We ran r2SCAN on an O atom (bonded to 2 In and 1 Zn; 3.53 Å from the defect) at an O vacancy (charge 0; the missing O was bonded to 3 In and 1 Ga; nearest metals In at 1.7 Å, In at 2.2 Å, Ga at 2.2 Å, In at 2.3 Å and Ga at 3.5 Å) in amorphous InGaZnO4 (a-InGaZnO4) (remark: such values missed their lab check; a learned potential made the glass; it may ionize in a larger cell) and found that its electric quadrupole coupling constant C_Q of the O-17 nucleus is 4.85 MHz and its quadrupolar asymmetry parameter η_Q is 0.48.